{"compound": "CeCrS3", "space_group": "Pnma", "system": "(010) face, 5.6 Å slab", "method": "DFT-PBEsol", "remark": "doubtful", "net magnetic moment μ [Bohr magnetons per atom]": 0.8}
{"compound": "Hf4O", "space_group": "R-3", "method": "DFT (r2SCAN)", "calculated E_LUMO − E_HOMO [eV]": 0.000}
{"compound": "In2Ir3Zr2", "space_group": "R-3m", "system": "Pt substitutional on Ir (PtIr) (11-fold site), 16.7% Pt-doped", "method": "DFT-PBEsol", "electronic DOS in a window of about ±0.4 eV centered on the Fermi energy [states/eV per atom]": 0.392}
{"compound": "MnPtNi2N", "space_group": "P4/mmm", "method": "DFT (r2SCAN)", "electronic DOS in a window of about ±0.4 eV centered on the Fermi energy [states/eV per atom]": 0.708, "spin polarisation in the vicinity of the Fermi level [%]": -25.09, "largest atomic spin magnetic moment [Bohr magnetons]": 3.324}
{"compound": "C-type lutetium disilicate", "system": "Ni substitutional on Si (NiSi), 1 in every 6 substituted", "method": "r²SCAN+rVV10", "remark": "doubtful: it includes the strain energy of another functional's geometry", "substitutional energy [eV]": 9.0}
{"compound": "strontium mononitride (SrN)", "space_group": "C2/m", "system": "(010) face, 9.3 Å slab", "method": "DFT (r2SCAN)", "specific surface energy [J/m²]": 0.8}
{"compound": "Al3Cu2Ir2Ru3", "space_group": "P-1", "method": "DFT-PBEsol", "electronic DOS in a window of about ±0.4 eV centered on the Fermi energy [states/eV per atom]": 0.887}
{"compound": "Cu6PdPt5", "space_group": "P2/m", "system": "(001) face, 13.0 Å slab", "method": "HSE12s", "work function [eV]": 5.2}
{"compound": "EuO8RbS2", "space_group": "C2/c", "method": "DFT (r2SCAN)", "calculated largest spacing between adjacent energy levels near the Fermi level [eV]": 3.873, "calculated E_LUMO − E_HOMO [eV]": 0.488}
{"compound": "RbNiInCl6", "space_group": "P312", "system": "(11-20) surface, 9.5 Å film", "method": "hybrid DFT (HSE06)", "specific surface energy [J/m²]": 0.2}
{"compound": "GeS3Sc6Se2", "space_group": "C2/m", "system": "(010) face, 5.6 Å slab", "method": "DFT-PBEsol", "work function [eV]": 3.1}
{"compound": "Ca6VS7O", "space_group": "I4mm", "method": "DFT (r2SCAN)", "largest atomic spin magnetic moment [Bohr magnetons]": 1.027}
{"compound": "Ba6S5Te", "space_group": "C2/m", "system": "Sb substitutional on Te (SbTe), 1 in every 4 substituted", "method": "DFT-PBEsol", "calculated largest spacing between adjacent energy levels near the Fermi level [eV]": 1.073, "calculated E_LUMO − E_HOMO [eV]": 0.111}
{"compound": "Hf2InNi4Zn", "system": "(10-10) thin film, thickness ≈ 7 Å, Co substituted for the outermost Ni", "method": "DFT (r2SCAN)", "work function [eV]": 4.2}
{"compound": "Mn2Ag2AlS6", "space_group": "C2/m", "system": "(110) surface, 9.7 Å film", "method": "MACE-MPA-0 (machine-learned potential)", "specific surface energy [J/m²]": 0.5}
{"compound": "C3Hf2NTi2", "space_group": "R-3m", "system": "(11-20) face, 6.3 Å slab", "method": "DFT (r2SCAN)", "⟨d_NN⟩ [Å]": 2.047, "separation of the film's two opposite outermost atomic planes [Å]": 4.784, "minimum interatomic distance [Å]": 1.953}
{"compound": "ordered Zr0.5Ti0.5Ge0.5Si1.5", "space_group": "C2221", "system": "neutral Zr vacancy defect (VZr), relative to the pure elements, supercell of 36 atoms", "method": "hybrid DFT (HSE06)", "remark": "doubtful: it includes the strain energy of another functional's geometry", "ΔE_f [eV]": 4.3}
{"compound": "NP3V5", "space_group": "P63/mcm", "system": "neutral vanadium vacancy defect (Va_V) (8-fold site), supercell size: 36 atoms", "method": "PBEsol+DMFT", "largest paramagnetic-state d-shell local moment at long times [Bohr magnetons]": 0.398, "instantaneous d-shell moment (maximum over sites) [Bohr magnetons]": 1.895}
{"compound": "KScSeTe", "space_group": "R3m", "system": "neutral Sc-on-K antisite (ScK), supercell size: 28 atoms", "method": "DFT (r2SCAN)", "average outward displacement of the defect's nearest neighbors [Å]": -0.112, "largest atomic shift in the host crystal [Å]": 0.114}
{"compound": "Mg2Ni4C", "space_group": "I41/amd", "system": "(001) surface, 5.6 Å film", "method": "BLYP", "work function [eV]": 3.2}
{"compound": "Br2S2Zr", "space_group": "C2/m", "system": "atomically thin sheet, 2-layer", "method": "DFT (LDA)", "calculated direct gap E_g,dir [eV]": 1.427}
{"compound": "Ge3NiPt5", "space_group": "Amm2", "method": "DFT-PBEsol", "mean atomic volume [Å3/atom]": 15}
{"compound": "Cr4Se8Sr", "space_group": "R-3m", "method": "DFT-PBEsol", "lattice parameter a [Å]": 7.053, "lattice parameter c [Å]": 21.92}
{"compound": "AlIn4N6Sc", "space_group": "C2", "system": "neutral Al-on-In antisite (AlIn) (site 4 of 4), supercell size: 36 atoms", "method": "hybrid DFT (HSE06)", "calculated largest spacing between adjacent energy levels near the Fermi level [eV]": 2.130, "calculated E_LUMO − E_HOMO [eV]": 2.130}